Calculated properties

compound	symmetry	system	functional	result	experiment
anatase titanium dioxide	#141	(100)-plane biaxial strain: -3%	PBEsol	lattice constant c 9.266 Å; density 4.048 g/cm³; mean distance to the nearest neighbour 1.888 Å; shortest distance from Ti to its first shell of neighbours 1.876 Å; longest distance from Ti to its first shell of neighbours 2.008 Å; strain normal to the (100) plane 2.446 %	unstrained TiO2 (anatase, I41/amd): a = 3.78, c = 9.49 Å, density 3.9 g/cm³
W3TlO9	P6mm	-3.6% biaxial strain in the (10-10) plane	PBE	lattice constant c 3.708 Å; density 8.511 g/cm³; mean distance to the nearest neighbour 1.979 Å; shortest distance from Tl to its first shell of neighbours 3.105 Å; longest distance from Tl to its first shell of neighbours 3.152 Å; strain normal to the (10-10) plane 1.365 %	-